According to HSE, free-standing InSe monolayer with Ti at the Se site (remark: the defect holds the carrier little better than the perfect sheet does; the same atoms are lower as another defect; such values missed their lab check) has a charge-state transition level (2+/+) referenced to the VBM of -0.53 eV, a charge-state transition level (2+/+) under the CBM of 2.80 eV and a vacuum-referenced (+2/+1) charge transition level of -6.96 eV. At the GGA-PBEsol level, HfO2, tetragonal, S.G. P42/nmc, cation sites 6.25% Si and 6.25% Sn (relaxed lattice parameters and positions (zero stress), one Hf28Si2Sn2O64 SQS, no configurational averaging) (remark: the same calculation in r2SCAN+rVV10 missed its lab check; the tetragonal cell is distorted, and is tetragonal only on average; functionals disagree widely) shows a mean static dielectric constant at fixed strain of 23.1, an ε_min^S (static, smallest principal value) of 16.6, a second-largest principal static permittivity at constant strain of 25.6 and a largest principal static dielectric constant at fixed strain of 27.0. According to transition-state theory on RPBE with r2SCAN+rVV10's prefactor, an Au monomer on Re(0001) (remark: the same calculation in r2SCAN+rVV10 missed its lab check on barriers) has a hopping rate per path in the easiest direction at 25 °C of 1.3e+09 s⁻¹, a hopping rate per path in the easiest direction at 100 °C of 5.3e+09 s⁻¹, a hopping rate per path in the easiest direction at 250 °C of 2.7e+10 s⁻¹ and a hopping rate per path in the easiest direction at 400 °C of 6.5e+10 s⁻¹. At the RPBE//rev-vdW-DF2 level, the formation of IrF5* and F* from IrF6* on the Al/Ir-terminated IrAl(110) slab with CH3 preadsorbed at a surface density of 6.8 nm⁻² (surface cell area 1.02 nm²) (remark: an adsorbed state may be short-lived; the saddle has no imaginary mode on a rigid slab) shows an intrinsic activation energy of the surface step, from the adsorbed reactant of 0.02 eV. At the level of a mean-field microkinetic model on RPBE//rev-vdW-DF2 (worse than guessing on published processes), thermal ALD of Pt on Pt(111) from Pt(CH3)2(cod), then HI, then H2 (doses: 10 Pa for 2 s then 100 Pa for 10 s then 100 Pa for 10 s, with 5 s purges, cod: 1,5-cyclooctadiene) (remark: this model missed its lab check; the precursor already loosens a ligand as it lands; the model has no sink for the precursor's carbon, so any that stays limits growth; no growth of Pt; that may be false, as this functional puts deposition too far uphill) shows a net areal density of Pt atoms added per cycle at 100 °C of 0.00 atoms/nm², a net areal density of Pt atoms added per cycle at 200 °C of 0.00 atoms/nm², a net areal density of Pt atoms added per cycle at 300 °C of 0.00 atoms/nm² and a net areal density of Pt atoms added per cycle at 400 °C of -0.036 atoms/nm². According to GGA-PBEsol, a SnS-type single-layer SnSiSSe (top sublayer Si + Se, bottom sublayer Sn + S) (structure relaxed starting from a polar configuration) (remark: not checked against measurements; another form is lower than the polar one) has an energy of the valence band top measured from the vacuum level above of -4.601 eV and a CBM energy referenced to the top-surface vacuum level of -4.019 eV. At the transition-state theory on HSE06-D3(BJ)//r2SCAN+rVV10 level, the reaction O-SnCl3* + H2O → O-SnCl2(OH)* + HCl (co-reactant's ligand exchange; following O-H* + SnCl4 → O-SnCl3* + HCl; the grafted Sn is bonded to one O of the surface) on α-cristobalite SiO2(101) with a single-silanol density of 4.9 nm⁻² (1.63 nm² supercell) (remark: r2SCAN+rVV10 missed its lab check on barriers; the products lie above the transition state) shows a log10(r/s⁻¹) per free site from the gas at 1 Torr and 200 °C of 2.2, a log10(r/s⁻¹) per free site from the gas at 1 Torr and 300 °C of 2.1, a log10(r/s⁻¹) per free site from the gas at 1 Torr and 400 °C of 2.0, a log_10 k(100 °C) for barrier crossing by the adsorbed reactant (k in s⁻¹) of 0.4, a log_10 k(200 °C) for barrier crossing by the adsorbed reactant (k in s⁻¹) of 2.9 and a log_10 k(300 °C) for barrier crossing by the adsorbed reactant (k in s⁻¹) of 4.6. At the DD-PBE0 on HSE06 geometries level, substitutional W on the Ti site in tetragonal SrTiO3 (charge +1, spin 1/2, about C1 symmetry, nucleus: W with 6 O at 1.88 to 1.97 Å, part of the defect and with the most spin) (remark: transition-metal guests' couplings missed their lab check; much of the isotropic part may be the PAW potential's error; the PAW potential made test molecules' isotropic parts too large; some of the distortion may be the host's own; the orbital term is left out, and may be large; the isotropic part lacks core polarization) shows a ¹⁸³W isotropic hyperfine coupling constant of -98.1 MHz. At the HSE level, P on O's site in wurtzite ZnO (P63mc) (with the pure elements as reservoirs) (remark: an unsure finite-size correction; not checked against measurements) shows a ΔHf (EF = E_VBM + Eg/2) of 4.28 eV, a ground-state defect charge for EF − EV = Eg/2 of 5 e and a ΔEf(q = +5) with the Fermi energy at the VBM of -2.08 eV. According to HSE, N_O in amorphous Ga-Zn oxide (Ga:Zn = 1:1) (O site originally coordinated by two Ga at 1.85 and 1.89 Å and one Zn at 1.97 Å) (remark: a learned potential made the glass; not checked against measurements, and a related check on crystals missed; a single hole may be bound too weakly; one site in one model; includes a lasting rearrangement of the glass) has a charge-state transition level (0/-) under the CBM of 1.62 eV and a charge-state transition level (0/-) referenced to the VBM of 1.21 eV. At the r²SCAN level, a free-standing 1.58 nm diameter [110] nanowire of NbP (I41md) (58 atoms per repeat, as Nb29P29, 300 K, current along the wire) (remark: not checked against measurements; partly reconstructed from the ideal cut; magnetic here, unlike the bulk, perhaps spuriously; functionals differ widely on its moments) shows a Sharvin conductance of 4.02 G₀, a Sharvin conductance per unit area of 0.158 ×10¹⁵ S/m², an area-normalized ballistic conductance relative to bulk of 2.39, a conductivity relative to bulk at the same constant relaxation time of 0.829 and a majority-spin fraction of the ballistic conductance of 54 %. According to DD-PBE0 on r2SCAN geometries, Ni interstitial in a-Si2N2O (q = 0, average of the lowest-energy sites of the cells) (remark: not checked against measurements; a learned potential made the glass) has a solution energy (atomic Ni reference) of -2.08 eV. According to r2SCAN ΔSCF on HSE06 geometries, a Si atom (bonded to 4 C at 1.86 to 1.91 Å; 3.6 Å from the defect's centre; 3.3 Å into the 4H-SiC from the interface at the Si face (0001) of 4H-SiC) at interstitial H (charge -1; 5.2 Å into the 4H-SiC from the interface at the Si face (0001) of 4H-SiC) in a stack of Al2O3/4H-SiC(0001) interface (remark: atoms' shifts narrowly missed their lab check; one small model of the interface; the frozen core made Si's shifts 12% too large in test molecules) has a Si 2p binding energy shift with respect to the average in the interior of defect-free 4H-SiC of -0.38 eV. At the DD-r2SCAN level, a Se-site vacancy in 2H-WSe2 (No. 194) (total magnetic moment 0 μB for q = 0 and 1 μB for q = -1) (remark: such barriers missed their lab check, and real ones can be far lower) shows an electron capture barrier from Marcus theory (initial charge state 0) of 0.10 eV and a Marcus barrier height for hole trapping at the defect with charge -1 of 2.26 eV. At the DD-PBE0 on HSE06 geometries level, substitutional Tc on the Ti site in rutile TiO2 (charge +2, spin 1/2, about C2 symmetry, nucleus: Tc with 6 O at 1.74 to 2.12 Å, part of the defect and with the most spin) shows a spin density integrated over the atom's Voronoi cell of 0.765 electrons. According to B3LYP-D4/C-PCM, the first intermediate in the aqueous oxidation of the Si-C bond of SiF3-CH2SiH3 (a cluster model of SiC or SiCO) by H2O2 with F⁻ (3 further explicit waters, etchant at 1 mol/L, its parts already together, multistep oxidation; at this point: adduct) has a r(Si–C_leaving) of 1.857 Å.